Simulation summary

hybrid DFT (HSE06) predicts that the tungsten-lutetium pair (W$_\text{Hf}$–Lu$_\text{Hf}$) in m-hafnium oxide has a μ$_{spin}$(q = +1) of 0 Bohr magnetons, a μ$_{spin}$(q = 0) of 1 Bohr magnetons, a μ$_{spin}$(q = -1) of 2 Bohr magnetons and a μ$_{spin}$(q = -2) of 3 Bohr magnetons.
hybrid DFT (HSE06) predicts that Au on Si's site next to interstitial Li in diamond cubic Si [Fd-3m] has a μ$_{spin}$(q = -1) of 1 Bohr magnetons and a μ$_{spin}$(q = -2) of 0 Bohr magnetons.
hybrid DFT (HSE06) predicts that Sn on Ga's site next to a vacancy of Ga in β-Ga2O3 [C2/m] (remark: Sn_Ga–v_Ga(+2) can rearrange into a lower defect; the host may rearrange around Sn_Ga–v_Ga(+2); Sn_Ga–v_Ga can rearrange into a lower defect) has a μ$_{spin}$(q = +2) of 2 Bohr magnetons.